Formula, Case, Method, Remark, Result
reaction Al(CH3)2(Cp)* → Al(CH3)(Cp)* + CH3* on Al-terminated D023-ZrAl3(110), -, RPBE//rev-vdW-DF2, the saddle has no imaginary mode on a rigid slab, activation energy (Ea) relative to the adsorbed reactant state 0.00 eV; transition-state energy referenced to the vapor-phase reactant -0.12 eV
reaction Rh(acac)(cod)* → Rh(cod)* + acac* on Rh(111) precovered with 5.7 CO per nm², "1.57 nm² cell, acac: acetylacetonate, cod: 1,5-cyclooctadiene", r²SCAN+rVV10//rev-vdW-DF2, the same calculation in rev-vdW-DF2 missed its lab check on clean surfaces' barriers; DFT didn't follow the whole path; the slab's lower magnetic state isn't used, activation energy (Ea) relative to the adsorbed reactant state 0.59 eV; transition-state energy referenced to the vapor-phase reactant -3.16 eV
Ru(CO)3* → Ru(CO)2* + CO* on Al/Ru-terminated RuAl(110), -, optB88-vdW//rev-vdW-DF2, the same calculation in rev-vdW-DF2 missed its lab check, activation energy (Ea) relative to the adsorbed reactant state 0.06 eV
reaction Mo((CH3)3CN)2(N(CH3)2)2* → Mo(CH3C(CH2)(CH3)N)((CH3)3CN)(N(CH3)2)2* + H* on Si-terminated tetragonal MoSi2(112) precovered with 3.6 I per nm², surface cell area 1.65 nm², r²SCAN+rVV10//rev-vdW-DF2, "the same calculation in rev-vdW-DF2 missed its lab check on clean surfaces' barriers; the barrier may be too high, as the path starts above the reactants' lowest state", activation energy (Ea) relative to the adsorbed reactant state 2.09 eV
surface step Cu(CH3N(CH2)CH2CH(CH3)O)_ads → Cu_ads + CH3N(CH2)CH2CH(CH3)O_ads on Al/Cu-terminated θ-CuAl2(101), -, rev-vdW-DF2, this method missed its lab check; the surface itself rearranges; an earlier saddle may be higher, activation energy (Ea) relative to the adsorbed reactant state 0.63 eV
the reaction Al(CH3)2Cl* → Al(CH3)Cl* + CH3* on Al-terminated Al3Ti(110) precovered with 8.6 Br per nm², 1.4 nm² cell, optB88-vdW//rev-vdW-DF2, "the same calculation in rev-vdW-DF2 missed its lab check on clean surfaces' barriers; the surface itself rearranges; the layer rearranges into a lower form than its reference; the layer has a lower arrangement that the search missed; counts from the reactant's rearranged layer; the top may be too high, as its layer is in a higher form than the reactant's; may include a further rebuilding of the surface; a lower path, on which other bonds change too, may exist; only an estimate, as no saddle converged", activation energy (Ea) relative to the adsorbed reactant state 4.74 eV
the reaction SiH2I2* → SiHI2* + H* on Si-terminated Mo3Si(110) precovered with 17.0 O per nm², 1.35 nm² cell, optB88-vdW//rev-vdW-DF2, "the same calculation in rev-vdW-DF2 missed its lab check on clean surfaces' barriers; the surface itself rearranges; the layer rearranges into a lower form than its reference; it may split as it lands; the layer has a lower arrangement that the search missed; the barrier may be too high, as the path starts above the reactants' lowest state; the saddle has no imaginary mode on a rigid slab; counts from the reactant's rearranged layer; the top may be too high, as its layer is in a higher form than the reactant's; the search may have missed a lower arrangement of the layer; may include a further rebuilding of the surface; the saddle is mainly another motion than the bond's breaking", activation energy (Ea) relative to the adsorbed reactant state 1.30 eV
dissociation of adsorbed cyclo[C(CH2CH3)CH2CH2CH2CH] into cyclo[C(CH2CH3)CH2CH2CHCH]* and H* on Ir(100), -, RPBE//rev-vdW-DF2, -, activation energy (Ea) relative to the adsorbed reactant state 0.53 eV; transition-state energy referenced to the vapor-phase reactant 0.39 eV
the reaction Si2H6* → 2 SiH3* on Ni/Si-terminated NiSi(111) precovered with 1.9 dmap per nm², "1.54 nm² cell, dmap: 1-dimethylamino-2-propoxide", rev-vdW-DF2, this method missed its lab check on clean surfaces' barriers; an adsorbed state may be short-lived; the layer has a lower arrangement that the search missed, activation energy (Ea) relative to the adsorbed reactant state 0.49 eV
"CH3CH2I(a) → C2H5(a) + I(a) on Ru(0001) precovered with 1.3 2,4-dimethylpentadienyl/nm²", "1.59 nm² cell, dmpd: 2,4-dimethylpentadienyl", rev-vdW-DF2, this method missed its lab check on clean surfaces' barriers; further bonds break past the saddle, activation energy (Ea) relative to the adsorbed reactant state 0.18 eV; reverse barrier referenced to the products adsorbed separately 1.74 eV
the reaction HfHNF* → HfHN* + F* on Hf/N-terminated HfN(100), -, r²SCAN+rVV10//rev-vdW-DF2, the same calculation in rev-vdW-DF2 missed its lab check, activation energy (Ea) relative to the adsorbed reactant state 1.18 eV
elementary step H2O* → OH* + H* on N(CH3)2-covered Mo(110) with 4.5 preadsorbed N(CH3)2 per nm², surface cell area 1.12 nm², RPBE//rev-vdW-DF2, "the layer rearranges into a higher form than its reference, and a lower one may exist; the reactant is unbound in this method, so this means little", activation energy (Ea) relative to the adsorbed reactant state 0.61 eV